Computed values

Calculations on RbBaAg₂Te₄ [I4mm] with r²SCAN+rVV10 yield an electrons per atom (filled shells, Rb 4p) of 6.0, a band centre from the Fermi level (filled shells, Rb 4p) of -11.21 eV, an electrons per atom (filled shells, Ag 4d) of 9.9, a band centre from the Fermi level (filled shells, Ag 4d) of -4.01 eV, an electrons per atom (filled shells, Ba 5p) of 6.0 and a band centre from the Fermi level (filled shells, Ba 5p) of -13.39 eV.

With r2SCAN meta-GGA, we obtain for Ba₂Al₄Ge₃Si [P4̄m2] an electrons per atom (filled shells, Ge 4p) of 3.2, a band centre from the Fermi level (filled shells, Ge 4p) of -3.46 eV, an electrons per atom (filled shells, Si 3p) of 3.1 and a band centre from the Fermi level (filled shells, Si 3p) of -3.11 eV.

Calculations on hexagonal Bi2Ge2Te5 [P-3m1] with r²SCAN+rVV10 yield an electrons per atom (filled shells, Te 5s) of 1.8, a band centre from the valence band top (filled shells, Te 5s) of -11.02 eV, an electrons per atom (filled shells, Te 5p) of 4.3 and a band centre from the valence band top (filled shells, Te 5p) of -2.54 eV.

With r²SCAN+rVV10, we obtain for Cs₂Hg₂GeBr₄ [I4/mmm] an electrons per atom (filled shells, Ge 4p) of 2.1, an electrons per atom (filled shells, Br 4p) of 5.6 and a band centre from the valence band top (filled shells, Br 4p) of -2.74 eV.

With r2SCAN meta-GGA, we obtain for La₂PdSi₃ [P6/mmm] an electrons per atom (filled shells, La 5d) of 2.1, a band centre from the Fermi level (filled shells, La 5d) of -2.38 eV, an electrons per atom (filled shells, La 4f) of 0.2, a band centre from the Fermi level (filled shells, La 4f) of -1.90 eV, an electrons per atom (filled shells, Pd 4d) of 9.2 and a band centre from the Fermi level (filled shells, Pd 4d) of -3.73 eV.

Calculations on Gd₂Ir₃Ge₅ [Ibam] with r2SCAN meta-GGA yield an electrons per atom (filled shells, Ge 4s) of 1.4, a band centre from the Fermi level (filled shells, Ge 4s) of -9.36 eV, an electrons per atom (filled shells, Ge 4p) of 2.7 and a band centre from the Fermi level (filled shells, Ge 4p) of -4.00 eV.

With r2SCAN meta-GGA, we obtain for Ac₃RuO₈ [C2/m] an electrons per atom (filled shells, O 2p) of 4.6 and a band centre from the valence band top (filled shells, O 2p) of -2.24 eV.

With r2SCAN meta-GGA, we obtain for Heusler ScPt₂Sn an electrons per atom (filled shells, Sn 5p) of 2.9 and a band centre from the Fermi level (filled shells, Sn 5p) of -4.40 eV.

With r²SCAN+U, we obtain for KNpO₂(NO₃)₃ [C2/c] an electrons per atom (filled shells, N 2p) of 1.8, a band centre from the valence band top (filled shells, N 2p) of -7.74 eV, an electrons per atom (filled shells, O 2p) of 4.4 and a band centre from the valence band top (filled shells, O 2p) of -3.03 eV.

With r²SCAN+rVV10, we obtain for C₃₄H₂₈N₄ [C2/m] an electrons per atom (filled shells, C 2p) of 2.8, a band centre from the valence band top (filled shells, C 2p) of -5.13 eV, an electrons per atom (filled shells, H 1s) of 0.7, a band centre from the valence band top (filled shells, H 1s) of -5.20 eV, an electrons per atom (filled shells, N 2p) of 3.4 and a band centre from the valence band top (filled shells, N 2p) of -4.38 eV.

With r2SCAN meta-GGA, we obtain for Na₃OsN₃ [Cmcm] an electrons per atom (filled shells, Os 5d) of 5.4, a band centre from the valence band top (filled shells, Os 5d) of -3.56 eV, an electrons per atom (filled shells, N 2p) of 4.1 and a band centre from the valence band top (filled shells, N 2p) of -1.98 eV.

Calculations on BaY₂F₈ [P4/mmm] with r2SCAN meta-GGA yield an electrons per atom (filled shells, Ba 5p) of 5.9, a band centre from the valence band top (filled shells, Ba 5p) of -8.68 eV, an electrons per atom (filled shells, Y 4d) of 0.9, a band centre from the valence band top (filled shells, Y 4d) of -2.40 eV, an electrons per atom (filled shells, F 2p) of 5.6 and a band centre from the valence band top (filled shells, F 2p) of -1.54 eV.

With r2SCAN meta-GGA, we obtain for Ag₂AuF₈ [C2/m] an electrons per atom (filled shells, Ag 4d) of 9.4, a band centre from the Fermi level (filled shells, Ag 4d) of -2.11 eV, an electrons per atom (filled shells, Au 5d) of 8.1, a band centre from the Fermi level (filled shells, Au 5d) of -5.59 eV, an electrons per atom (filled shells, F 2p) of 5.6 and a band centre from the Fermi level (filled shells, F 2p) of -3.65 eV.

With r2SCAN meta-GGA, we obtain for YAg6Al6 [Immm] an electrons per atom (filled shells, Y 4d) of 2.3, a band centre from the Fermi level (filled shells, Y 4d) of -2.08 eV, an electrons per atom (filled shells, Ag 4d) of 9.7, a band centre from the Fermi level (filled shells, Ag 4d) of -5.69 eV, an electrons per atom (filled shells, Al 3p) of 2.4 and a band centre from the Fermi level (filled shells, Al 3p) of -3.55 eV.

Calculations on Mg₂Rh₅GeP₂ [P4/mbm] with r2SCAN meta-GGA yield an electrons per atom (filled shells, P 3p) of 3.5 and a band centre from the Fermi level (filled shells, P 3p) of -6.15 eV.

With r2SCAN meta-GGA, we obtain for Mn₆NiGaN₂ [Fm3̄m] an electrons per atom (filled shells, Mn 3d) of 5.6, a band centre from the Fermi level (filled shells, Mn 3d) of -2.91 eV, an electrons per atom (filled shells, Ni 3d) of 8.8, a band centre from the Fermi level (filled shells, Ni 3d) of -1.92 eV, an electrons per atom (filled shells, Ga 4s) of 1.3 and a band centre from the Fermi level (filled shells, Ga 4s) of -7.72 eV.

With r2SCAN meta-GGA, we obtain for Pt₇Al₃ [C2/m] an electrons per atom (filled shells, Pt 5d) of 9.0, a band centre from the Fermi level (filled shells, Pt 5d) of -3.59 eV, an electrons per atom (filled shells, Al 3p) of 2.1 and a band centre from the Fermi level (filled shells, Al 3p) of -4.95 eV.

Calculations on CaPd2Zn4 [P42/mnm] with r2SCAN meta-GGA yield an electrons per atom (filled shells, Pd 4d) of 9.6, a band centre from the Fermi level (filled shells, Pd 4d) of -3.22 eV, an electrons per atom (filled shells, Zn 3d) of 10 and a band centre from the Fermi level (filled shells, Zn 3d) of -7.43 eV.

Calculations on La₄GeSiN [Cmcm] with r2SCAN meta-GGA yield an electrons per atom (filled shells, La 5d) of 1.8, a band centre from the Fermi level (filled shells, La 5d) of -2.21 eV, an electrons per atom (filled shells, La 4f) of 0.2, a band centre from the Fermi level (filled shells, La 4f) of -1.88 eV, an electrons per atom (filled shells, Ge 4s) of 1.4 and a band centre from the Fermi level (filled shells, Ge 4s) of -7.85 eV.

With r2SCAN meta-GGA, we obtain for Sr₂Pd₁₂P₇ [P3̄] an electrons per atom (filled shells, Pd 4d) of 9.2, a band centre from the Fermi level (filled shells, Pd 4d) of -3.69 eV, an electrons per atom (filled shells, P 3p) of 3.7 and a band centre from the Fermi level (filled shells, P 3p) of -4.55 eV.

With r2SCAN meta-GGA, we obtain for Sr₂YSnO₆ [P2₁/c] an electrons per atom (filled shells, Y 4d) of 1.3, a band centre from the Fermi level (filled shells, Y 4d) of -1.96 eV, an electrons per atom (filled shells, Sn 5s) of 0.6, a band centre from the Fermi level (filled shells, Sn 5s) of -5.51 eV, an electrons per atom (filled shells, Sn 5p) of 0.9 and a band centre from the Fermi level (filled shells, Sn 5p) of -3.09 eV.

Calculations on CrV2O6 [P42/mnm] with r²SCAN+U yield an electrons per atom (filled shells, Cr 3d) of 4.0, a band centre from the Fermi level (filled shells, Cr 3d) of -3.41 eV, an electrons per atom (filled shells, V 3d) of 2.9, a band centre from the Fermi level (filled shells, V 3d) of -4.60 eV, an electrons per atom (filled shells, O 2p) of 4.9 and a band centre from the Fermi level (filled shells, O 2p) of -4.47 eV.

Calculations on Sc₃Ir₂PdAl₃ [P6̄2m] with r2SCAN meta-GGA yield an electrons per atom (filled shells, Al 3p) of 2.3 and a band centre from the Fermi level (filled shells, Al 3p) of -3.27 eV.

Calculations on La₅Cu₂Au₅ [C2/m] with r2SCAN meta-GGA yield an electrons per atom (filled shells, La 5d) of 2.2, a band centre from the Fermi level (filled shells, La 5d) of -2.39 eV, an electrons per atom (filled shells, La 4f) of 0.2, a band centre from the Fermi level (filled shells, La 4f) of -2.26 eV, an electrons per atom (filled shells, Cu 3d) of 9.7 and a band centre from the Fermi level (filled shells, Cu 3d) of -3.07 eV.

Calculations on In₆PuO₁₂ [R3̄] with r²SCAN+U yield an electrons per atom (filled shells, Pu 5f) of 4.7, a band centre from the valence band top (filled shells, Pu 5f) of -1.92 eV, an electrons per atom (filled shells, O 2p) of 4.8 and a band centre from the valence band top (filled shells, O 2p) of -2.51 eV.

With r²SCAN+rVV10, we obtain for C10H8ClN3O2Zn [P-1] an electrons per atom (filled shells, N 2p) of 3.3, a band centre from the valence band top (filled shells, N 2p) of -4.94 eV, an electrons per atom (filled shells, H 1s) of 0.7, a band centre from the valence band top (filled shells, H 1s) of -5.90 eV, an electrons per atom (filled shells, Cl 3p) of 5.7 and a band centre from the valence band top (filled shells, Cl 3p) of -1.40 eV.

Calculations on Ag₆RuCl₁₂ [R3̄] with r²SCAN+rVV10 yield an electrons per atom (filled shells, Ag 4d) of 9.8, a band centre from the Fermi level (filled shells, Ag 4d) of -2.61 eV, an electrons per atom (filled shells, Ru 4d) of 6.3, a band centre from the Fermi level (filled shells, Ru 4d) of -3.55 eV, an electrons per atom (filled shells, Cl 3p) of 5.4 and a band centre from the Fermi level (filled shells, Cl 3p) of -3.14 eV.

With r2SCAN meta-GGA, we obtain for Ba2Au3Sn5 [C2/c] an electrons per atom (filled shells, Ba 5p) of 6.0, a band centre from the Fermi level (filled shells, Ba 5p) of -13.98 eV, an electrons per atom (filled shells, Au 5d) of 9.7, a band centre from the Fermi level (filled shells, Au 5d) of -4.92 eV, an electrons per atom (filled shells, Sn 5s) of 1.6 and a band centre from the Fermi level (filled shells, Sn 5s) of -7.29 eV.

Calculations on BiAs [R3m] with r²SCAN+rVV10 yield an electrons per atom (filled shells, As 4p) of 3.6 and a band centre from the Fermi level (filled shells, As 4p) of -2.87 eV.

Calculations on TaW [Pm3̄m] with r2SCAN meta-GGA yield an electrons per atom (filled shells, Ta 5d) of 4.0, a band centre from the Fermi level (filled shells, Ta 5d) of -2.11 eV, an electrons per atom (filled shells, W 5d) of 5.0 and a band centre from the Fermi level (filled shells, W 5d) of -2.00 eV.

With r2SCAN meta-GGA, we obtain for La3Pd4Al4 [I-43m] an electrons per atom (filled shells, La 5d) of 2.0, a band centre from the Fermi level (filled shells, La 5d) of -2.13 eV, an electrons per atom (filled shells, La 4f) of 0.2, a band centre from the Fermi level (filled shells, La 4f) of -1.80 eV, an electrons per atom (filled shells, Pd 4d) of 9.3 and a band centre from the Fermi level (filled shells, Pd 4d) of -3.52 eV.

Calculations on ScZr2TiN4 [P2/m] with r2SCAN meta-GGA yield an electrons per atom (filled shells, Sc 3d) of 1.5, a band centre from the Fermi level (filled shells, Sc 3d) of -4.23 eV, an electrons per atom (filled shells, Zr 4d) of 2.4, a band centre from the Fermi level (filled shells, Zr 4d) of -4.45 eV, an electrons per atom (filled shells, Ti 3d) of 2.4 and a band centre from the Fermi level (filled shells, Ti 3d) of -3.56 eV.